DFT results

[AK13] CdZn5S6 in Cm, neutral Zn vacancy (site 4 of 5), calculated in a cell of 24 atoms (remark: doubtful: the moment doesn't fit the electron count, so bands are partly filled on this k-mesh): total magnetic moment per cell = 1.704 μ_B, largest atomic spin magnetic moment = 0.315 μ_B
[HSE] NaTaN2 in I-42d, neutral Na vacancy, calculated in a cell of 32 atoms: total magnetic moment per cell = 1 μ_B
[r²SCAN] Y3Sc3In2N8 in Pm, neutral In vacancy (site 2 of 2), calculated in a cell of 32 atoms (remark: doubtful: the moment doesn't fit the electron count, so bands are partly filled on this k-mesh): total magnetic moment per cell = 2.712 μ_B, largest atomic spin magnetic moment = 0.475 μ_B
[LDA+U] Cd2OSe in I-42d, substitutional Cu impurity at the Cd site, 1 out of 16: total magnetic moment per cell = 0.983 μ_B, largest atomic spin magnetic moment = 0.393 μ_B
[r2SCAN+rVV10] Zn2SiO4 in I-42d, substitutional Ru impurity at the Zn site, 1 out of 16 (remark: doubtful: a missing or small moment may come from starting with too little spin, or none): total magnetic moment per cell = 2 μ_B, largest atomic spin magnetic moment = 1.359 μ_B
[GGA-PBEsol] NaAg2InCl6 in R3, substitutional Sn impurity at the In site, 1 out of 4: total magnetic moment per cell = 1 μ_B, largest atomic spin magnetic moment = 0.248 μ_B
[r2SCAN+rVV10] La2NiPtO6 in C2/m, substitutional Fe impurity at the Ni site, 1 out of 4 (remark: not the ground state): total magnetic moment per cell = 10 μ_B, largest atomic spin magnetic moment = 3.596 μ_B
[r2SCAN+D3(BJ)] Ag3NbSe2Te2 in Cmm2, neutral Nb-on-Te antisite, calculated in a cell of 32 atoms: total magnetic moment per cell = 3 μ_B, largest atomic spin magnetic moment = 1.959 μ_B